First-principles data

| crystal | space group | system | method | remark | maximum zone-center phonon frequency (no LO-TO splitting) [cm-1] |
|---|---|---|---|---|---|
| Ge1 La2 O7 Ti1 | Cmc21 | - | MACE-MPA-0 (machine-learned potential) | without LO-TO splitting | 829 |
| Ca4 Cu3 Zn1 | Pmm2 | - | SevenNet-0 (machine-learned potential) | without LO-TO splitting | 170 |
| fluorite-type AmO2 | - | +0.75% biaxial strain in the (001) plane | GGA-PBEsol | without LO-TO splitting | 442 |
| Pb1 Se1 Te1 Zn1 | P2/m | - | PET-OMat-S (machine-learned potential) | without LO-TO splitting | 169 |
| Au5 Bi1 Ni1 | P4/mmm | - | HSE06 | without LO-TO splitting | 156 |
| Ag3 Co5 Sn4 Zr4 | P-43m | - | GGA-PBEsol | without LO-TO splitting | 224 |
| Au1 Ta4 | Fmmm | - | MACE-MPA-0 (machine-learned potential) | without LO-TO splitting | 137 |
| Au1 Bi1 Ca1 | P63/mmc | - | GGA-PBEsol | without LO-TO splitting | 184 |
| Ba1 O1 Sb2 Sr2 Zn1 | I4mm | - | MACE-MPA-0 (machine-learned potential) | without LO-TO splitting | 318 |
| Cd3 Hg2 Te6 Zn1 | P3m1 | - | MACE-MPA-0 (machine-learned potential) | without LO-TO splitting | 159 |
| Fe1 Mn8 Mo1 Ti10 | I4/mmm | - | GGA-PBEsol | without LO-TO splitting | 328 |
| C1 Cr1 Hf1 N1 | R3m | - | PET-OMat-S (machine-learned potential) | not the ground state; without LO-TO splitting | 658 |